Computed values

At the GW (G0W0@r2SCAN) level, Ti3GeO8 [Pmmm] (with the lattice vectors of Sn3GeO8) shows a computed bandgap energy of 2.19 eV.